Simulation summary

1. H3O⁺-promoted hydrolysis of the Si–N bond of the Si3N4 model cluster SiF3-N(SiH3)2 in water, associative attack at 1 molar etchant, with 6 more water molecules included explicitly: r2SCAN-D4/SMD//B3LYP-D4 (remark: this method missed its lab check; probably too high, as the hydronium must stay beside the bond) Gibbs energy of the fourth transition state relative to the separated reactants (Si-N breaks, 25 °C) 15.2 kJ/mol, Gibbs energy of the product complex relative to the separated reactants (25 °C) -11.3 kJ/mol
2. Zn–Te oxidation by Br2(aq) in ZnTe modeled as the Zn(OH)(H2O)2-TeH cluster, 3 additional explicit water molecules, 1 M etchant, stepwise oxidation: PBE0-D3(BJ)/SMD//B3LYP-D4 (remark: this method missed its lab check; the vibrations don't confirm a saddle; includes the metal's uptake of water; the metal may hold too few waters) Gibbs energy of the fourth transition state relative to the separated reactants (Zn-Br forms and Zn-Te breaks, 25 °C) -159.7 kJ/mol
3. hydrolysis of the Si–O bond in SiF3-OZr(OH)3 (zirconium silicate cluster model) by water in aqueous solution, associative reaction in pure water with 3 more waters included explicitly: PBE0-D3(BJ)/SMD//B3LYP-D4 (remark: this method missed its lab check; in ωB97M-V/SMD it lies below a neighboring minimum, so is no barrier from that side; includes the metal's uptake of water; the metal may hold too few waters; forms with a further bridge, which can be much lower, were left out) Gibbs energy of the fourth transition state relative to the separated reactants (H transfer, 25 °C) -8.5 kJ/mol
4. Si–O bond-breaking reaction of the OH⁻ anion with the tin silicate cluster SiF3-OSn(OH)3 in water, associative attack at 1 molar etchant, with 3 more water molecules included explicitly: LC-ωPBE-D3(BJ)/SMD//B3LYP-D4 (remark: this method missed its lab check; in ωB97M-V/SMD it lies below a neighboring minimum, so is no barrier from that side; includes the metal's uptake of water; the metal may hold too few waters; forms with a further bridge, which can be much lower, were left out) Gibbs energy of the fourth transition state relative to the separated reactants (H transfer, 25 °C) -107.1 kJ/mol
5. neutral aqueous hydrolysis of Si(NH2)3–N(CH3)SiH3 (a cluster mimicking SiCN) at the Si–N bond, associative reaction in pure water with 3 more waters included explicitly: LC-ωPBE-D3(BJ)/SMD//B3LYP-D4 (remark: this method missed its lab check; in ωB97M-V/SMD it lies below a neighboring minimum, so is no barrier from that side) Gibbs energy of the fourth transition state relative to the separated reactants (H transfer, 25 °C) 19.8 kJ/mol
6. reaction Si(SiH3)F2-SiH3 + HF2⁻ (Si-Si cleavage, aqueous, Si cluster model), associative attack at 1 molar etchant, with 6 more water molecules included explicitly: ωB97M-V/C-PCM//B3LYP-D4 (remark: this method missed its lab check; in ωB97M-V/SMD it lies below a neighboring minimum, so is no barrier from that side) Gibbs energy of the fourth transition state relative to the separated reactants (2 H transfers, 25 °C) 26.6 kJ/mol